DFT results

BaB$_{2}$Te$_{2}$S$_{6}$ (space group P$\bar{1}$) / r2SCAN+rVV10 shifted to the HSE06 gap / direct optical absorption coefficient α at λ = 589 nm: 12 per μm
Al$_{3}$Ru$_{2}$Co (space group P4/mmm) / DFT (r2SCAN) (remark: The state that began with all its spins parallel has lost its moments, and lies 16 meV per spin above this order in r2SCAN, which is far less than parallel spins do in the model. So its spins don't follow the model, and none of these values can be relied on) / Neel temperature: 112 K / mean-field critical temperature: 148 K / paramagnetic Curie temperature θ$_{p}$: -126 K / lowest magnon propagation speed: 48 km s⁻¹
Ir$_{4}$TiMg$_{3}$ (space group P4/mmm), Ir-193 Mossbauer data / DFT (r2SCAN) / electric quadrupole splitting at the iridium nucleus: -0.68 mm/s / V$_{zz}$ at the Ir nucleus: -4.40 ×10²¹ V/m² / η$_{Q}$(Ir): 0.05
Y3AuS6 (space group P-1) / DFT (r2SCAN) / r.m.s. amplitude of vibration of yttrium parallel to the a axis at 298 K: 0.090 Å / √⟨u_b²⟩ of Y at 298 K: 0.103 Å / rms vibrational amplitude of yttrium in the c direction at 298 K: 0.104 Å / r.m.s. amplitude of vibration of gold parallel to the a axis at 298 K: 0.088 Å / √⟨u_b²⟩ of Au at 298 K: 0.075 Å / rms vibrational amplitude of gold in the c direction at 298 K: 0.078 Å
GaCoY (space group C2/m) / r2SCAN with spin–orbit coupling / MCA constant: 0.10 MJ/m³ / magnetocrystalline energy: 0.036 meV per magnetic atom
GaSbS (space group Cmc2$_{1}$) / r2SCAN+rVV10 / light transmittance τ$_{v}$ of a 10 nm layer: 57 %
Ir4Pt (space group I4/m), 193Ir Mössbauer spectrum / DFT (r2SCAN) / electric quadrupole splitting at the iridium nucleus: -0.20 mm/s / V$_{zz}$ at the Ir nucleus: -1.26 ×10²¹ V/m² / η$_{Q}$(Ir): 0.25
GeTe(11$\bar{2}$0) [R3m]/C(110) [Fd$\bar{3}$m] interface / r2SCAN+rVV10 / work of interfacial separation: 2.18 J/m2 / interface dipole Δ: -0.41 eV